First-principles data

Within DFT-r2SCAN, tetragonal InAl3P4 (P-4m2) is found to have a calculated largest spacing between adjacent energy levels near the Fermi level of 1.720 eV and a calculated HOMO-LUMO energy gap ΔE_HL of 1.720 eV.